Simulation summary

[HSE06-D3(BJ)//r2SCAN+rVV10] Si(001)-(2×1):Br, neutral Sn atom on Si's site, periodic surface cell, 2.36 nm² (remark: r2SCAN+rVV10 missed its lab check): segregation energy from layer 9 to layer 6, negative if favorable = -0.01 eV
[rev-vdW-DF2//r2SCAN+rVV10] strained Si(001)-2x1:H (+3.0% in-plane, negative for compression), neutral Te atom on Si's site, periodic surface cell, 2.51 nm² (remark: r2SCAN+rVV10 missed its lab check): segregation energy from layer 9 to layer 6, negative if favorable = 0.00 eV, E_seg from the 9th to the 1st (top) atomic layer with that site's H going to the gas as ½ H2, negative if favorable = -1.39 eV
[rev-vdW-DF2//r2SCAN+rVV10] clean Si(001)-2×1, strained by +1.5% in its plane, neutral As atom on Si's site, slab area 2.44 nm² per cell (remark: r2SCAN+rVV10 missed its lab check; a carrier lies partly on the slab's underside; the reference's carrier lies at the surface, so it depends on that one's depth): E_seg from layer 9 to layer 6, negative if favourable = -0.1 eV
[r2SCAN+rVV10] Si(001)-(2×1):Br, neutral Al atom on Si's site, periodic surface cell, 2.36 nm² (remark: this method missed its lab check): segregation energy from layer 9 to layer 6, negative if favorable = -0.02 eV, E_seg from the 9th to the 1st (top) atomic layer with that site's Br going to the gas as ½ Br2, negative if favorable = 1.09 eV
[RPBE//r2SCAN+rVV10] H-covered diamond(001)-2×1, neutral Si atom on C's site, periodic surface cell, 1.01 nm² (remark: r2SCAN+rVV10 missed its lab check): segregation energy from layer 9 to layer 6, negative if favorable = -0.03 eV
[HSE06-D3(BJ)//r2SCAN+rVV10] Si(001)-(2×1):Br, neutral Sb atom on Si's site, periodic surface cell, 2.36 nm² (remark: r2SCAN+rVV10 missed its lab check; its electronic state is in doubt): segregation energy from layer 9 to layer 6, negative if favorable = 0.00 eV, E_seg from the 9th to the 1st (top) atomic layer with that site's Br going to the gas as ½ Br2, negative if favorable = 0.08 eV